a mean-field microkinetic model on rev-vdW-DF2 (worse than guessing on published processes) gives thermal ALD of Ir on Ir(111) from Ir(CH2CHCHCH2)Cp, then O2, then H2 (doses: 10 Pa for 2 s then 100 Pa for 10 s then 100 Pa for 10 s, with 5 s purges) (remark: this model missed its lab check; the model has no sink for the precursor's carbon, so any that stays limits growth; self-limited growth) a net Ir growth per cycle (300 °C) of 1.8 atoms/nm².